[r2SCAN] Ag lattice diffusion in face-centred cubic Cu (remark: this method missed its lab check): migration energy of the Ag–vacancy pair on Cu sites = 0.80 eV